Computed values

Crystal & Space group & Case & Functional & Remark & Result & experiment \\
\hline
monoclinic mercury lead bromide HgPb$_2$Br$_4$ & C2/m, #12 & (110) facet, film thickness 4.2 Å & HSEsol & doubtful: it includes the strain energy of another functional's geometry & E$_{surf}$ 0.11 J m⁻² & - \\
SrRuPb2O6 & P21/c & (001) surface, 4.1 Å film & DFT-PBEsol & - & nearest-neighbor distance averaged over all atoms 2.006 angstrom; film thickness (nucleus to nucleus) 3.455 angstrom; separation of the closest pair of atoms 1.753 angstrom & - \\
K3HWOS4 & Pmn21 & I substituting for S (site 2 of 3), 1 in 16 & DFT (r2SCAN) & - & net magnetic moment of the simulation cell (spin only) 1 μB & - \\
Ca2N & R-3m & - & DFT (LDA) & - & density of states within about 0.4 eV of the Fermi energy 0.315 states/eV per atom & - \\
cubic BaCa$_3$Pd intermetallic & Pm-3m, #221 & neutral vacancy on the Pd sublattice, 40-atom supercell, referenced to the pure elements & r2SCAN+SOC & doubtful: it includes the strain energy of another functional's geometry & formation energy 1.50 eV & - \\
Sb$_4$STe$_5$ & - & neutral S-on-Sb antisite (site 3 of 4) in a sheet, 20-atom supercell, referenced to the pure elements & DFT-PBEsol & - & formation energy 1.12 eV & - \\
orthorhombic RaBiO$_2$I & Cmcm, #63 & Te replacing I, 1-in-8 replacement & r2SCAN+D4 & - & calculated maximum bandgap in the neighbourhood of the Fermi energy 2.307 eV; calculated energy gap between occupied and unoccupied states 0.612 eV & - \\
MgHfO3 & R-3 & neutral Hf interstitial, 40-atom cell & M11 & - & calculated maximum bandgap in the neighbourhood of the Fermi energy 5.443 eV; calculated energy gap between occupied and unoccupied states 0.000 eV; net magnetic moment of the simulation cell (spin only) 2 μB; maximum local spin moment 0.919 μB & - \\
tetragonal SnSi$_7$Ge$_8$ & P-4m2, #115 & Pb replacing Si (site 3 of 4), 1-in-14 replacement & DFT (LDA) & doubtful: it includes the strain energy of another functional's geometry & substitutional energy 0.72 eV & - \\
orthorhombic TaW$_3$S$_4$Se$_4$ & Pmm2, #25 & neutral Se-on-S antisite (next to 1 Ta and 2 W), supercell of 24 atoms & DFT (LDA) & - & density of states within about 0.4 eV of the Fermi energy 0.280 states/eV per atom & - \\
cubic iron & Fm-3m, #225 & - & optB86b-vdW+SOC & doubtful & magnetic moment per atom 0.02 Bohr magnetons per atom & Fe (cubic): saturation moment per atom = 2.22 μB (low temperature) \\
monoclinic Mg$_4$Zn$_4$S$_7$Se & Pm, #6 & - & MS-PBEl & - & calculated maximum bandgap in the neighbourhood of the Fermi energy 2.630 eV; calculated energy gap between occupied and unoccupied states 2.630 eV & - \\
tetragonal Hf$_8$Sn intermetallic & I4/mmm, #139 & - & DFT (LDA) & - & density of states within about 0.2 eV of the Fermi energy 1.058 states/eV per atom & - \\
Ru2Co2NiAl5 & R-3m & - & DFT (r2SCAN) & without LO-TO splitting & highest optical phonon frequency at Γ 385 1/cm & - \\
monoclinic Co$_2$Pt$_2$Ni$_5$ intermetallic & C2/m, #12 & - & hybrid DFT (HSE06) & - & magnetic moment per atom 1.02 Bohr magnetons per atom & - \\
monoclinic silver lead bromide Ag$_2$PbBr$_4$ & C2/m, #12 & - & DFT-PBEsol & - & average volume per atom 30.2 Å³/atom & - \\
BaRh$_2$In intermetallic & - & (10-10)-oriented film, ≈12-Å-thick layer with the outermost Rh substituted by Co, indices in the ordered crystal's lattice basis & hybrid DFT (HSE06) & - & calculated bandgap energy 0.00 eV & - \\
tetragonal MnNi$_2$Al$_3$ intermetallic & P4/mmm, #123 & - & DFT (r2SCAN) & - & magnetic moment per atom 0.41 Bohr magnetons per atom & - \\
orthorhombic tantalum vanadium silicide Ta$_5$V$_5$Si$_6$ & Amm2, #38 & neutral N in an interstitial position, 32-atom supercell, referenced to the pure elements & optPBE-vdW & doubtful: it includes the strain energy of another functional's geometry & formation energy -3.30 eV & - \\
CeRh2Sn2 & P4/nmm & - & r2SCAN+SOC & - & magnetic moment per atom 0.19 Bohr magnetons per atom & - \\
orthorhombic Sn$_3$Ge$_3$Si & Imm2, #44 & neutral vacancy on the Sn sublattice (site 2 of 6), supercell of 28 atoms & DFT-PBEsol & - & density of states within about 0.4 eV of the Fermi energy 0.209 states/eV per atom & - \\
rhombohedral Ca$_2$LuSbO$_6$ & R-3, #148 & (11-20) facet, film thickness 8.6 Å & hybrid DFT (HSE06) & - & calculated bandgap energy 3.83 eV & - \\
orthorhombic Fe$_4$PtNi intermetallic & Pmmm, #47 & - & DFT (LDA) & - & magnetic moment per atom 1.90 Bohr magnetons per atom & - \\
monoclinic Nb$_2$Mo$_2$S$_3$Se$_5$ & Cm, #8 & - & rev-vdW-DF2 & - & density of states within about 0.4 eV of the Fermi energy 0.371 states/eV per atom & - \\